| Compound | Symmetry | System | Method | Density of states within about 0.2 eV of the Fermi level [states/eV per atom] |
|---|---|---|---|---|
| orthorhombic Zr3Ti2N5 | Immm | (010)-oriented surface, t_film = 8.9 Å | SOGGA | 0.488 |